Na2ZnGe2Se6 (Fmmm), Cd substituting for Zn, 1 in 4 by PBEsol => calculated width of the largest electronic gap close to EF 1.239 eV, calculated E_LUMO − E_HOMO 1.239 eV [measured: undoped Na2ZnGe2Se6 (tetragonal): band gap = 2.36 eV]